compound, space group, system, functional, remark, result
NbSi2, "P6222, hexagonal", vacancy–oxygen complex (V_{Nb}–O_{i}), RPBE, not checked against measurements, "ΔEf relative to the most stable O site (Nb-rich limit set by E_f = 0 for a native defect) 3.33 eV; ΔEf relative to the most stable O site (Si-rich limit set by E_f = 0 for a native defect) 0.00 eV; E_f − E_f,min for O sites at mid-range chemical potentials 0.75 eV"
reaction WH2Cp2* → WH2(Cp)* + (Cp)* on W(110), -, -, rev-vdW-DF2, "this method missed its lab check; an adsorbate's ring lies on the surface, and has nearly left its metal; the barrier may be too low, as DFT didn't follow the whole path; the barrier may be far too high, as the path may not begin at the reactant's lowest pose; it probably has a faster way to split", transition-state energy relative to the adsorbed reactant 0.46 eV
"TiO2(110) (rutile, clean surface)", -, "F atom (bonded to 2 Ti of the surface) of reacted MoF6 (split into F4MoO (with O from the slab, on O and Ti) and 2 × F (on Ti)), coverage 0.87 × 10¹⁴ cm⁻²", HSE06 ΔSCF on r2SCAN+rVV10 geometries, not checked against measurements; other products may be lower, F 1s BE shift (reference: F attached to Mo in MoF6 vapor) -2.63 eV
hydroxylated hexagonal La2O3(0001) (10.0 OH/nm²), -, "C atom (in C2H6In; bonded to 3 H and In; one of 2 alike) of the adsorbed product of the step O-H* + InMe3 → O-InMe2* + CH4, coverage 0.83 × 10¹⁴ cm⁻²", r2SCAN+rVV10, "one of several forms of this termination; the surface is metastable, as it has a lower form; the product may have lower forms", interatomic distance between bonded C and H atoms 1.09 Å; interatomic distance between bonded C and In atoms 2.18 Å; z − z(top heavy atom of the adsorbate-free surface) 2.2 Å
bare C54-TiSi2(001), -, "C atom (in C6H18N3Ti; bonded to 3 H and N; 2.9 Å above the adsorbate-free surface's top heavy atom) of reacted TiCp(NMe2)3 (split into C6H18N3Ti (on Si and Ti) and C5H5 (on Ti)), coverage 0.64 per nm²", PBEsol ΔSCF on r2SCAN+rVV10 geometries, "its lab check passed, but had no case like this; the thin slab distorts; the surface is metastable, as it has a lower form; other products may be lower", BE(C 1s) relative to the Fermi edge with single-line experimental calibration 285.93 eV
reaction RuOF4 + CH3CH(CH3)OH → RuO(CH3CH(CH3)O)F3 + HF in the gas phase, -, -, transition-state theory with Eckart tunneling on ωB97M-V//ωB97X-D3(BJ), "this method missed its lab check on rates; overstated, as the saddle lies below the reactants", log10 of the ratio of reaction rate to collision rate at 100 °C in the high-pressure limit -4.2; log10 of the ratio of reaction rate to collision rate at 200 °C in the high-pressure limit -4.6; log10 of the ratio of reaction rate to collision rate at 300 °C in the high-pressure limit -4.8; log10 of the ratio of reaction rate to collision rate at 400 °C in the high-pressure limit -5.0
monoclinic (P21/c) Hf0.5Zr0.5O2 with Pr on 18.8% of the cation sites and compensating vacancies on 4.69% of the O sites, -, "stress-free, one quasi-random Hf13Zr13Pr6O61 cell", r2SCAN meta-GGA, not checked against measurements; the polar phase is strongly distorted; the monoclinic phase is strongly distorted, "energy difference from the polar Pca2_1 phase, E − E(Pca2_1) 25.2 meV per formula unit"
Gd-doped tetragonal (P42/nmc) HfO2 with Gd on 12.5% of cation sites and compensating vacancies on 3.12% of O sites, -, "in-plane cell vectors of the polar phase's (111) plane scaled by -2% biaxial strain, own orientation of lowest energy, one special quasi-random Hf28Gd4O62 cell", r2SCAN meta-GGA, "the same calculation in r2SCAN+rVV10 missed its lab check; the tetragonal cell is distorted, and is tetragonal only on average", total energy relative to the ferroelectric orthorhombic (Pca2_1) film -21.3 meV per formula unit
IrCp(CO)2 adsorbed on Ir(211) precovered with 7.7 O per nm², -, 1.82 nm² cell, r2SCAN+rVV10//rev-vdW-DF2, "the same calculation in rev-vdW-DF2 missed its lab check on clean surfaces; an adsorbed state may be short-lived; an adsorbate's ring lies on the surface, and has nearly left its metal; a pose with a barely broken bond is lower; it may split as it lands", change in adsorption energy relative to the clean surface (positive = weaker binding) 2.65 eV
Al(CH3)2Cp adsorbed on Al/Cu-terminated η2-CuAl(001) (axes b < c < a), -, -, RPBE//rev-vdW-DF2, the same calculation in rev-vdW-DF2 missed its lab check, formation energy (against Al(CH3)2Cp(g)) -0.24 eV; formation energy E_f with respect to solid aluminum and gaseous CH4 and H2 7.57 eV
monoclinic Ga2O3, -, "mercury-for-gallium substitution, charge 0, spin 1/2, on the Ga site with 6 O at a mean 2.00 Å, about C1 symmetry, nucleus: Ga with 6 O at 1.92 to 2.10 Å, 3.19 Å from the atom with the most spin", DD-PBE0 on HSE06 geometries, -, nuclear quadrupole coupling constant (NQCC) of gallium-69 14.2 MHz; spin density integrated over the atom's Voronoi cell -0.003 electrons
oxidation reaction of GeH(SiH3)2-SiH3 (cluster representation of SiGe) at its Ge–Si bond with the aqueous H2O2/F⁻ system, -, "cluster + 3 explicit waters, 1 mol dm⁻³ etchant as a preassociated complex, competing non-lowest path, multistep oxidation", ωB97M-V/C-PCM//B3LYP-D4, "this method missed its lab check; rough, as a constrained structure stands in for a saddle; ωB97M-V's barriers for Ge and SiGe are far above those from measured etch rates", activation free energy at 25 °C (largest rise from the reactants or any earlier minimum) 98.2 kJ/mol
ordered Hf0.5Zr0.5O2, "Pc, monoclinic", "hydrogen–scandium complex (H_{i}–Sc_{Hf}), M_tot = 1 μ_B at q = -1, M_tot = 0 μ_B at q = -2", DD-r2SCAN, one charge is never the lowest (negative U), mass-weighted atomic displacement between the relaxed -1 and -2 charge states 5.56 amu^½ Å; ΔR_max between charge states -1 and -2 0.68 Å
Hf2Si2O5N2 (amorphous), -, "one N2 molecule, static structure, most stable location in one simulation box, center-to-nearest-atom distance in undisturbed glass: 2.4 Å, shortest contact: N···Hf 2.51 Å", r2SCAN+rVV10, a learned potential made the glass, Bader charge q_mol of the molecule -0.05 e; length of the intramolecular bond (r_intra) 1.113 Å; greatest distance moved by any atom of the glass 0.27 Å; strain energy E_strain of the host glass 0.26 eV
reaction Ni(CH2CHCH2)2* → Ni(CH2CHCH2)(CH2CHCH)* + H* on Ni-terminated δ-Ni2Si(100) (axes b < a < c) precovered with 5.7 Cl per nm², -, supercell area of 1.05 nm², harmonic transition-state theory on RPBE//rev-vdW-DF2, "may be too fast, as any rise to the separated fragments isn't counted; the reactant is unbound in this method, so this means little", log10 of the forward rate constant in s⁻¹ at 200 °C 1.7; log10 of the forward rate constant in s⁻¹ at 300 °C 3.7; log10 of the forward rate constant in s⁻¹ at 400 °C 5.1
monoclinic HfO2, "P21/c, monoclinic", "strontium–aluminum complex (Sr_{Hf}–Al_{Hf}), charge -3, atom: Sr with 7 O at 2.29 to 2.56 Å, part of the defect", r2SCAN ΔSCF, "such values missed their lab check, which had only other elements", "Sr 3d core-level binding energy shift relative to substitutional Sr on the Hf site in charge state -2 0.15 eV; initial-state component of the Sr 3d XPS chemical shift, referenced to strontium substituting for hafnium in the -2 charge state 0.13 eV; final-state relaxation contribution to the Sr 3d BE shift (reference: Sr on the Hf sublattice at charge -2) 0.02 eV"